monoclinic Fe3PtNi8 (No. 10) | PBEsol | average DOS within approximately ±0.4 eV of the Fermi level: 0.891 states/eV per atom | spin polarization near the Fermi level: -57.82 % | maximum local spin moment: 2.921 Bohr magnetons
rhombohedral Pt3Te8 (No. 148), H_{i}^{0}, 33-atom supercell | r²SCAN | average DOS within approximately ±0.4 eV of the Fermi level: 0.424 states/eV per atom
SrAu2P (I-4m2) | r²SCAN+D3(BJ) | average DOS within approximately ±0.4 eV of the Fermi level: 0.393 states/eV per atom
NbSnS2Se2 (C2/m) | r²SCAN | average DOS within approximately ±0.4 eV of the Fermi level: 0.310 states/eV per atom